{"compound": "CoMn2O5(OH)", "space_group": "Pmn21", "method": "r2SCAN+rVV10", "magnetization M [μB/atom]": 0.00}